Calculations on C16H12N6O2 in P21/c, No. 14 with r²SCAN+rVV10 yield an effective mass of electrons of 2.00 m₀.
Calculations on V2BaO5 in Pmmn, No. 59 with r²SCAN+U yield an effective mass of electrons of 3.10 m₀.
Calculations on MgPbNaCl6 in P-31c, No. 163 with r²SCAN+rVV10 yield an effective mass of electrons of 2.40 m₀.
Calculations on Ti11BaO20 in P-1, No. 2 with r²SCAN+U yield an effective mass of electrons of 13.00 m₀.
Calculations on LiBC2O4F2 in Cmcm, No. 63 with r²SCAN yield an effective mass of electrons of 10.00 m₀.
With r²SCAN+U, we obtain for KMo(SO4)2 in P-3 an effective mass of electrons of 9.30 m₀.
Calculations on ordered LiIn0.5Ga0.5Te2 in I-4, No. 82 with r²SCAN+rVV10 yield an effective mass of electrons of 0.62 m₀.
Calculations on BaPuF6 in Fm-3m with r²SCAN yield an effective mass of electrons of 12.00 m₀.
Calculations on NpYLi2Te4 in P2/m, No. 10 with r²SCAN+rVV10 yield an effective mass of electrons of 0.42 m₀.
Calculations on Na9O2Br3 in P-3m1, No. 164 with r²SCAN yield an effective mass of electrons of 0.35 m₀.
Calculations on Tl3Bi2NpS6 in C2/m with r²SCAN+rVV10 yield an effective mass of electrons of 0.29 m₀.
Calculations on Mn2SrCs3Br9 in P-3m1, No. 164 with r²SCAN+U+rVV10 yield an effective mass of electrons of 0.45 m₀.
With r²SCAN+rVV10, we obtain for C5H10N2O8Zn in P-1 an effective mass of electrons of 5.30 m₀.
With r²SCAN+rVV10, we obtain for C13H18N4O2S in P-1, No. 2 an effective mass of electrons of 9.70 m₀.
Calculations on C12H9CdN3O4 in P-1, No. 2 with r²SCAN+rVV10 yield an effective mass of electrons of 4.50 m₀.
Calculations on FeIn2Se4 in I-4 with r²SCAN+rVV10 yield an effective mass of electrons of 2.40 m₀.
With r²SCAN+rVV10, we obtain for MoO5Te in P21/c, No. 14 an effective mass of electrons of 3.00 m₀.
Calculations on Mn3CoO8 in R-3m, No. 166 with r²SCAN+U yield an effective mass of electrons of 4.00 m₀.
Calculations on Cr3Mg2LuS8 in R-3m, No. 166 with r²SCAN yield an effective mass of electrons of 1.20 m₀.
Calculations on Tl4SiS4 in Cc with r²SCAN+rVV10 yield an effective mass of electrons of 0.79 m₀.
With r²SCAN, we obtain for Y2TeO6 in P321 an effective mass of electrons of 0.87 m₀.
Calculations on PtCs4S in P4/mmm, No. 123 with r²SCAN yield an effective mass of electrons of 0.43 m₀.
Calculations on Be2CaAs2 in P-3m1, No. 164 with r²SCAN yield an effective mass of electrons of 0.42 m₀.
With r²SCAN, we obtain for LiB6O9F in Pna21, No. 33 an effective mass of electrons of 1.20 m₀.
Calculations on C18H30Ni2O24Zn in C2, No. 5 with r²SCAN+U+rVV10 yield an effective mass of electrons of 45.00 m₀.
Calculations on double perovskite CrMnLa2O6 with r²SCAN+U yield an effective mass of electrons of 1.20 m₀.
With r²SCAN, we obtain for AmClF2 in Cmcm, No. 63 an effective mass of electrons of 26.00 m₀.
With r²SCAN+rVV10, we obtain for CoAu3(NH3)6(CN)6·2H2O in P-1 an effective mass of electrons of 3.20 m₀.
Calculations on PuAgKTe3 in Cmcm, No. 63 with r²SCAN+rVV10 yield an effective mass of electrons of 6.10 m₀.
Calculations on NaBBr3 in P21/c, No. 14 with r²SCAN+rVV10 yield an effective mass of electrons of 0.97 m₀.
Calculations on RbInSe2 (rubidium indium diselenide) in C2/c, No. 15 with r²SCAN+rVV10 yield an effective mass of electrons of 0.25 m₀.
With r²SCAN+rVV10, we obtain for C6H10N18O4 in P21/c, No. 14 an effective mass of electrons of 18.00 m₀.